DFT results

Crystal	Symmetry	Case	Functional	Remark	Result
Ag$_{4}$TiSc	P4/mmm, No. 123	Pd-for-Ag substitution (next to 5 Ag, 4 Sc and 1 Ti), 1 in 16	DFT-r2SCAN	-	D(E) averaged from about 0.4 eV below to about 0.4 eV above E$_{F}$ 0.429 states/eV per atom; spin polarisation near the Fermi level 10.80 %; cell spin magnetic moment 3.496 Bohr magnetons; maximum atom-resolved spin moment 0.822 Bohr magnetons
AlCuRh$_{14}$	P4/mmm, No. 123	neutral Rh-site vacancy (site 2 of 5), 32-atom cell	DFT-r2SCAN	-	D(E) averaged from about 0.4 eV below to about 0.4 eV above E$_{F}$ 1.270 states/eV per atom
CoNi2Cu2Al5	P4mm	-	DFT-r2SCAN	-	D(E) averaged from about 0.4 eV below to about 0.4 eV above E$_{F}$ 0.307 states/eV per atom; spin polarisation near the Fermi level 0.54 %; maximum atom-resolved spin moment 0.809 Bohr magnetons
Ti2WAl	Fm-3m	Hf substituting for Ti, 1 in 16	rev-vdW-DF2	-	D(E) averaged from about 0.4 eV below to about 0.4 eV above E$_{F}$ 0.685 states/eV per atom
MoCS	Cmc2$_{1}$, No. 36	-	OFR2	-	D(E) averaged from about 0.4 eV below to about 0.4 eV above E$_{F}$ 0.224 states/eV per atom
Pd13Au3	Amm2	Ni substituting for Pd (site 1 of 7), 1 in 26	DFT-PBEsol	-	D(E) averaged from about 0.4 eV below to about 0.4 eV above E$_{F}$ 1.463 states/eV per atom; maximum atom-resolved spin moment 0.974 Bohr magnetons
Sn$_{2}$CuPd$_{6}$	P4$_{2}$/mnm, No. 136	-	DFT-PBEsol	-	D(E) averaged from about 0.4 eV below to about 0.4 eV above E$_{F}$ 0.400 states/eV per atom
PdNiSb	F-43m	-	DFT-r2SCAN	-	D(E) averaged from about 0.4 eV below to about 0.4 eV above E$_{F}$ 0.625 states/eV per atom
AlGa$_{4}$Cu	I4/mcm, No. 140	Sn-for-Al substitution, 1 in 4	DFT-PBEsol	-	D(E) averaged from about 0.4 eV below to about 0.4 eV above E$_{F}$ 0.347 states/eV per atom
Cu$_{4}$AgTi$_{3}$	Pmm2, No. 25	neutral Cu-site vacancy (next to 4 Cu and 8 Ti), 32-atom cell	DFT-HSE06	-	D(E) averaged from about 0.4 eV below to about 0.4 eV above E$_{F}$ 0.554 states/eV per atom
Mo$_{3}$TiC$_{2}$N$_{2}$	P3m1, No. 156	neutral Mo-site vacancy (site 1 of 3), 32-atom cell	HLE17	-	D(E) averaged from about 0.4 eV below to about 0.4 eV above E$_{F}$ 0.471 states/eV per atom; spin polarisation near the Fermi level 6.92 %; maximum atom-resolved spin moment 0.794 Bohr magnetons
orthorhombic RuB$_{2}$	-	Zn-for-Ru substitution, 1 in 8	r²SCAN+D3(BJ)	-	D(E) averaged from about 0.4 eV below to about 0.4 eV above E$_{F}$ 0.242 states/eV per atom
NiAg5Cu6Sn4	Pm	neutral Ag vacancy (site 4 of 5), 32-atom cell	DFT-r2SCAN	-	D(E) averaged from about 0.4 eV below to about 0.4 eV above E$_{F}$ 0.319 states/eV per atom
Cr3PdN	Pm-3m	-	vdW-DF2	not the ground state; doubtful	D(E) averaged from about 0.4 eV below to about 0.4 eV above E$_{F}$ 1.270 states/eV per atom
GdMg$_{3}$	Fm$\bar{3}$m, No. 225	Y-for-Gd substitution, 1 in 8	DFT-r2SCAN	not the ground state	D(E) averaged from about 0.4 eV below to about 0.4 eV above E$_{F}$ 0.432 states/eV per atom; spin polarisation near the Fermi level 5.88 %; cell spin magnetic moment 52.03 Bohr magnetons; maximum atom-resolved spin moment 7.359 Bohr magnetons
Mo$_{10}$Si$_{5}$P	I422, No. 97	As-for-Si substitution (next to 8 Mo and 2 P), 1 in 15	DFT-PBEsol	-	D(E) averaged from about 0.4 eV below to about 0.4 eV above E$_{F}$ 0.720 states/eV per atom
Al$_{4}$Ni$_{2}$ScCa	Amm2, No. 38	Y-for-Ca substitution, 1 in 4	DFT-HSE06	-	D(E) averaged from about 0.4 eV below to about 0.4 eV above E$_{F}$ 0.377 states/eV per atom
B2 AlRu	Pm$\bar{3}$m, No. 221	Be-for-Al substitution, 3.7% Be	DFT-r2SCAN	-	D(E) averaged from about 0.4 eV below to about 0.4 eV above E$_{F}$ 0.756 states/eV per atom
alpha-AuTi	-	Bi-for-Ti substitution, 1 in 16	DFT-HSE06	-	D(E) averaged from about 0.4 eV below to about 0.4 eV above E$_{F}$ 0.376 states/eV per atom
NiRh$_{3}$	Pmmm, No. 47	-	DFT-PBEsol	-	D(E) averaged from about 0.4 eV below to about 0.4 eV above E$_{F}$ 1.556 states/eV per atom
Al$_{16}$Ni$_{7}$Ti$_{6}$	Fm$\bar{3}$m, No. 225	neutral Ti-site vacancy, 29-atom cell	r²SCAN+rVV10	-	D(E) averaged from about 0.4 eV below to about 0.4 eV above E$_{F}$ 0.459 states/eV per atom
W$_{6}$SeS$_{3}$	Amm2, No. 38	-	optB88-vdW	-	D(E) averaged from about 0.4 eV below to about 0.4 eV above E$_{F}$ 0.732 states/eV per atom
Al$_{5}$Ti	C2/m, No. 12	-	HSE12s	-	D(E) averaged from about 0.4 eV below to about 0.4 eV above E$_{F}$ 0.479 states/eV per atom
Ti3HfCN3	Amm2	Zr substituting for Ti (next to 1 C and 5 N), 16.7% Zr	DFT-r2SCAN	-	D(E) averaged from about 0.4 eV below to about 0.4 eV above E$_{F}$ 0.341 states/eV per atom